formula & space group & theory & result \\
\hline
Rb3NbPo2Se2 & No. 42 & r²SCAN+rVV10 & principal EFG component Vzz at the Se site -2.39 ×10²¹ V/m²; selenium electric field gradient (EFG) asymmetry parameter 0.73 \\
RbLiSeF6 & P312 & r2SCAN & principal EFG component Vzz at the Rb site -5.21 ×10²¹ V/m²; rubidium electric field gradient (EFG) asymmetry parameter 0.00; modulus of the rubidium nuclear quadrupole coupling e²Qq/h 16.8 MHz; highest ν_NQR(Rb) 8.41 MHz; principal EFG component Vzz at the Li site -0.011 ×10²¹ V/m²; lithium electric field gradient (EFG) asymmetry parameter 0.00 \\
La2AgZn3Al4 & No. 115 & r2SCAN & principal EFG component Vzz at the La site 5.46 ×10²¹ V/m²; lanthanum electric field gradient (EFG) asymmetry parameter 0.35; modulus of the lanthanum nuclear quadrupole coupling e²Qq/h 27.2 MHz; highest ν_NQR(La) 5.76 MHz; principal EFG component Vzz at the Ag site -5.44 ×10²¹ V/m²; silver electric field gradient (EFG) asymmetry parameter 0.00 \\
ZrRh3Al2 & No. 123 & r2SCAN & principal EFG component Vzz at the Zr site -7.02 ×10²¹ V/m²; zirconium electric field gradient (EFG) asymmetry parameter 0.00; modulus of the zirconium nuclear quadrupole coupling e²Qq/h 29.9 MHz; highest ν_NQR(Zr) 8.96 MHz; principal EFG component Vzz at the Al site -0.32 ×10²¹ V/m²; aluminum electric field gradient (EFG) asymmetry parameter 0.00 \\
Pd8SnBi2 & C2/m & r2SCAN & principal EFG component Vzz at the Sn site -7.12 ×10²¹ V/m²; tin electric field gradient (EFG) asymmetry parameter 0.04; principal EFG component Vzz at the Bi site -17.9 ×10²¹ V/m²; bismuth electric field gradient (EFG) asymmetry parameter 0.23; modulus of the bismuth nuclear quadrupole coupling e²Qq/h 182 MHz; highest ν_NQR(Bi) 30.2 MHz \\
MnGeOS & No. 61 & r2SCAN & principal EFG component Vzz at the S site 7.25 ×10²¹ V/m²; sulfur electric field gradient (EFG) asymmetry parameter 0.44; modulus of the sulfur nuclear quadrupole coupling e²Qq/h 12.2 MHz; highest ν_NQR(S) 6.28 MHz \\
CNGS (Ca3Ga3NbSi2O14) & - & r2SCAN & principal EFG component Vzz at the Si site -2.93 ×10²¹ V/m²; silicon electric field gradient (EFG) asymmetry parameter 0.00 \\
NaAcOSe & No. 129 & r2SCAN & principal EFG component Vzz at the Na site -0.85 ×10²¹ V/m²; sodium electric field gradient (EFG) asymmetry parameter 0.00; modulus of the sodium nuclear quadrupole coupling e²Qq/h 2.14 MHz; highest ν_NQR(Na) 1.07 MHz; principal EFG component Vzz at the Ac site 27.7 ×10²¹ V/m²; actinium electric field gradient (EFG) asymmetry parameter 0.00 \\